| crystal | symmetry | theory | result |
|---|---|---|---|
| LiO6Sc2Ta | R3 | r²SCAN | absolute value of eQV_zz/h at the tantalum nucleus 1016 MHz; Ta NQR frequency ν_NQR (highest line) 218 MHz |
| Au3Sc2Zr | P2/m | r²SCAN | absolute value of eQV_zz/h at the zirconium nucleus 12.9 MHz; Zr NQR frequency ν_NQR (highest line) 3.77 MHz |
| EuGa2Se2S2 | Cccm | r2SCAN+rVV10 | absolute value of eQV_zz/h at the sulfur nucleus 14.9 MHz; S NQR frequency ν_NQR (highest line) 7.88 MHz |
| CoO6RuSr2 | C2/m | r2SCAN+U | absolute value of eQV_zz/h at the cobalt nucleus 121 MHz; Co NQR frequency ν_NQR (highest line) 26.0 MHz; EFG tensor eigenvalue Vzz for Ru 4.90 ×10²¹ V/m²; (Vxx − Vyy)/Vzz at the Ru site 0.30; absolute value of eQV_zz/h at the ruthenium nucleus 54.5 MHz; Ru NQR frequency ν_NQR (highest line) 16.1 MHz |
| KO3TeTl | P-3 | r²SCAN | absolute value of eQV_zz/h at the oxygen nucleus 6.31 MHz; O NQR frequency ν_NQR (highest line) 1.89 MHz |
| InS2Zr | R-3m | r2SCAN+rVV10 | absolute value of eQV_zz/h at the zirconium nucleus 11.8 MHz; Zr NQR frequency ν_NQR (highest line) 3.54 MHz; EFG tensor eigenvalue Vzz for S 2.98 ×10²¹ V/m²; (Vxx − Vyy)/Vzz at the S site 0.00; absolute value of eQV_zz/h at the sulfur nucleus 4.99 MHz; S NQR frequency ν_NQR (highest line) 2.50 MHz |
| BaIn2Mg4 | R-3m | r²SCAN | absolute value of eQV_zz/h at the indium nucleus 30.5 MHz; In NQR frequency ν_NQR (highest line) 5.09 MHz |
| LiNp3O12Rb4 | I4/mmm | r2SCAN+U | absolute value of eQV_zz/h at the lithium nucleus 0.013 MHz; Li NQR frequency ν_NQR (highest line) 0.007 MHz |
| Yb7Ni4InGe12 | P4/m | r²SCAN | absolute value of eQV_zz/h at the indium nucleus 170 MHz; In NQR frequency ν_NQR (highest line) 28.3 MHz |
| Au2CaLa | Amm2 | r²SCAN | absolute value of eQV_zz/h at the lanthanum nucleus 8.57 MHz; La NQR frequency ν_NQR (highest line) 1.79 MHz |
| C4H4Br2CuN8O6 | P21/c | r2SCAN+rVV10 | absolute value of eQV_zz/h at the bromine nucleus 338 MHz; Br NQR frequency ν_NQR (highest line) 169 MHz |
| Br6CsNaSn | P312 | r2SCAN+rVV10 | absolute value of eQV_zz/h at the sodium nucleus 0.658 MHz; Na NQR frequency ν_NQR (highest line) 0.329 MHz; EFG tensor eigenvalue Vzz for Sn -0.45 ×10²¹ V/m²; (Vxx − Vyy)/Vzz at the Sn site 0.00; EFG tensor eigenvalue Vzz for Br 38.8 ×10²¹ V/m²; (Vxx − Vyy)/Vzz at the Br site 0.14 |
| BNi2RhSc | P4/mmm | r²SCAN | absolute value of eQV_zz/h at the boron nucleus 0.063 MHz; B NQR frequency ν_NQR (highest line) 0.031 MHz |
| AsPd2SbSr | P4/nmm | r²SCAN | absolute value of eQV_zz/h at the antimony nucleus 68.2 MHz; Sb NQR frequency ν_NQR (highest line) 20.5 MHz; EFG tensor eigenvalue Vzz for As -10.8 ×10²¹ V/m²; (Vxx − Vyy)/Vzz at the As site 0.00; absolute value of eQV_zz/h at the arsenic nucleus 81.2 MHz; As NQR frequency ν_NQR (highest line) 40.6 MHz |
| Br5K2V | C2 | r2SCAN+U+rVV10 | absolute value of eQV_zz/h at the vanadium nucleus 12.0 MHz; V NQR frequency ν_NQR (highest line) 2.58 MHz |
| BaGe2PdZn | I-4m2 | r²SCAN | absolute value of eQV_zz/h at the palladium nucleus 10.2 MHz; Pd NQR frequency ν_NQR (highest line) 3.07 MHz; EFG tensor eigenvalue Vzz for Zn -0.46 ×10²¹ V/m²; (Vxx − Vyy)/Vzz at the Zn site 0.00; absolute value of eQV_zz/h at the zinc nucleus 1.36 MHz; Zn NQR frequency ν_NQR (highest line) 0.409 MHz |
| CaLa2Cu9 | R-3m | r²SCAN | absolute value of eQV_zz/h at the lanthanum nucleus 32.7 MHz; La NQR frequency ν_NQR (highest line) 7.00 MHz |
| Co2La2Mg | P4/mbm | r²SCAN | absolute value of eQV_zz/h at the magnesium nucleus 3.14 MHz; Mg NQR frequency ν_NQR (highest line) 0.942 MHz; EFG tensor eigenvalue Vzz for Co 4.96 ×10²¹ V/m²; (Vxx − Vyy)/Vzz at the Co site 0.01; absolute value of eQV_zz/h at the cobalt nucleus 50.3 MHz; Co NQR frequency ν_NQR (highest line) 10.8 MHz |
| Zr2Cu4GaAl | P-3m1 | r²SCAN | absolute value of eQV_zz/h at the gallium nucleus 27.0 MHz; Ga NQR frequency ν_NQR (highest line) 13.5 MHz; EFG tensor eigenvalue Vzz for Al 2.66 ×10²¹ V/m²; (Vxx − Vyy)/Vzz at the Al site 0.00; absolute value of eQV_zz/h at the aluminum nucleus 9.44 MHz; Al NQR frequency ν_NQR (highest line) 2.83 MHz |
| Br5GeIn2Li | Cmc21 | r2SCAN+rVV10 | absolute value of eQV_zz/h at the germanium nucleus 15.2 MHz; Ge NQR frequency ν_NQR (highest line) 2.51 MHz |
| CaGe2O7V | C2 | r2SCAN+U | absolute value of eQV_zz/h at the germanium nucleus 35.7 MHz; Ge NQR frequency ν_NQR (highest line) 5.75 MHz; EFG tensor eigenvalue Vzz for V 2.99 ×10²¹ V/m²; (Vxx − Vyy)/Vzz at the V site 0.03; absolute value of eQV_zz/h at the vanadium nucleus 3.77 MHz; V NQR frequency ν_NQR (highest line) 0.807 MHz |
| La4GeBi | C2/c | r²SCAN | absolute value of eQV_zz/h at the bismuth nucleus 159 MHz; Bi NQR frequency ν_NQR (highest line) 26.0 MHz |
| CuInS3Ti | P21/m | r²SCAN | absolute value of eQV_zz/h at the indium nucleus 64.0 MHz; In NQR frequency ν_NQR (highest line) 10.3 MHz; EFG tensor eigenvalue Vzz for Ti -2.87 ×10²¹ V/m²; (Vxx − Vyy)/Vzz at the Ti site 0.23; absolute value of eQV_zz/h at the titanium nucleus 17.1 MHz; Ti NQR frequency ν_NQR (highest line) 3.65 MHz |
| TiMoP | P-62m | r²SCAN | absolute value of eQV_zz/h at the molybdenum nucleus 2.03 MHz; Mo NQR frequency ν_NQR (highest line) 0.606 MHz |